Calculated properties

PET-OMat-S (machine-learned potential) run on monoclinic Al2SbBi (space group Pm, monoclinic), ordering with Pm symmetry, 56% of pairs unlike finished: energy relative to the Pm order with 44% unlike pairs = -1.778 meV/atom
MACE-MPA-0 (machine-learned potential) run on monoclinic Ge4SSe2Te (space group Cm, monoclinic) (remark: doubtful: it includes the strain energy of another functional's geometry) finished: energy relative to the Pm order with 44% unlike pairs = 2.012 meV/atom